Zr_i in amorphous W2C (optimized from starting points in the largest free-volume pockets, avg. over sites) was studied in r2SCAN (remark: this method missed its lab check; a learned potential made the glass; a lower path may be missing; other atoms move most in some hops; single hops understate the barrier to diffusion), where its barrier of the easiest single hop equals 2.98 eV. Au_i in amorphous Hf41Si11N48 (optimized from starting points in the largest free-volume pockets, avg. over sites) was studied in PBEsol on r2SCAN geometries (remark: the same calculation in r2SCAN missed its lab check; a learned potential made the glass; single hops understate the barrier to diffusion), where its barrier of the easiest single hop equals 1.36 eV and its solution energy at the easiest hop's saddle (against bulk Au) equals 1.28 eV. an extra Ge atom in amorphous Cu50Zr50 (relaxed from the largest voids, mean over sites) was studied in PBEsol on r2SCAN geometries (remark: the same calculation in r2SCAN missed its lab check; a learned potential made the glass; other atoms move most in some hops; single hops understate the barrier to diffusion), where its barrier of the easiest single hop equals 0.71 eV. Zr_i in amorphous W36Si14N50 (optimized from starting points in the largest free-volume pockets, avg. over sites) was studied in RPBE on r2SCAN geometries (remark: the same calculation in r2SCAN missed its lab check; a learned potential made the glass; some hops don't start from their lowest state; other atoms move most in some hops; single hops understate the barrier to diffusion), where its barrier of the easiest single hop equals 1.20 eV and its solution energy at the easiest hop's saddle (against bulk Zr) equals -0.67 eV. Within r2SCAN, Ta_i in amorphous Ru80P20 (optimized from starting points in the largest free-volume pockets, avg. over sites) (remark: this method missed its lab check; a learned potential made the glass; other atoms move most in some hops; single hops understate the barrier to diffusion) is found to have a barrier of the easiest single hop of 1.35 eV. Within r2SCAN, Sb_i in amorphous WSi2 (optimized from starting points in the largest free-volume pockets, avg. over sites) (remark: this method missed its lab check; a learned potential made the glass; other atoms move most in some hops; some hops don't start from their lowest state; single hops understate the barrier to diffusion) is found to have a barrier of the easiest single hop of 1.21 eV and a solution energy at the easiest hop's saddle (against bulk Sb) of 2.90 eV.